orthorhombic ordered Mo0.25W0.75Te2 (space group Imm2, No. 44), +2% biaxial strain in the (010) plane, other dimensions held / r2SCAN+rVV10 / mean nearest-neighbor separation: 2.739 Å / smallest first-neighbour distance of tungsten: 2.736 Å / d_max from W to its first coordination shell: 2.741 Å
monoclinic iron palladium selenide FePdSe4 (space group C2/m, No. 12), spins up-up-down / rev-vdW-DF2 / mean nearest-neighbor separation: 2.418 Å
cubic copper lead tungsten sulfide Cu6PbWS8 (space group F-43m, No. 216), on the lattice of Cu6PbWSe8 / r²SCAN / mean nearest-neighbor separation: 2.353 Å / mean bond length between the S site and its 4 nearest neighbours: 2.415 Å
MgHg2SSe2 (space group P3m1), on the lattice of MgCd2SSe2 / r²SCAN / mean nearest-neighbor separation: 2.736 Å / mean bond length between the Hg site and its 6 nearest neighbours: 2.819 Å
monoclinic TlAsP2S6 (space group P2_1, No. 4), on the lattice of TlSbP2S6 / HSE / mean nearest-neighbor separation: 2.158 Å / mean bond length between the As site and its 5 nearest neighbours: 2.597 Å
cubic lead aluminum niobium oxide Pb2AlNbO6 (space group Fm-3m, No. 225), +2.4% uniaxial strain along [110], other dimensions held / HSE / mean nearest-neighbor separation: 2.116 Å / smallest first-neighbour distance of aluminum: 1.929 Å / d_max from Al to its first coordination shell: 1.963 Å
monoclinic In3Te2S2 (space group C2/m, No. 12), on the lattice of Y3Te2S2 / GGA-PBEsol / mean nearest-neighbor separation: 2.760 Å / average distance from the In site to its first coordination shell: 2.655 Å
monoclinic Si4C3Ge (space group Pm, No. 6), +1.2% shear strain between [100] and [010] / GGA-PBEsol / mean nearest-neighbor separation: 1.951 Å / smallest first-neighbour distance of germanium: 2.249 Å / d_max from Ge to its first coordination shell: 2.282 Å
monoclinic ruthenium indium oxide RuInO4 (space group P2_1/c, No. 14), +3% biaxial strain in the (001) plane, other dimensions held / r²SCAN / mean nearest-neighbor separation: 1.989 Å / smallest first-neighbour distance of oxygen: 1.940 Å / d_max from O to its first coordination shell: 2.185 Å
rhombohedral Pt-Cu compound Pt4Cu3 (space group R3, No. 146), -1.5% uniaxial strain along [1-100], other dimensions held / r²SCAN / mean nearest-neighbor separation: 2.640 Å / smallest first-neighbour distance of copper: 2.617 Å / d_max from Cu to its first coordination shell: 2.720 Å
CdBH5 (space group C2/c), on the lattice of ZnBH5 / HSE / mean nearest-neighbor separation: 1.386 Å / mean bond length between the Cd site and its 2 nearest neighbours: 1.806 Å
monoclinic barium gadolinium sulfide BaGd2S3 (space group C2/m, No. 12), on the lattice of BaGd2Se3 / GGA-PBEsol / mean nearest-neighbor separation: 2.943 Å / mean bond length between the S site and its 6 nearest neighbours: 3.002 Å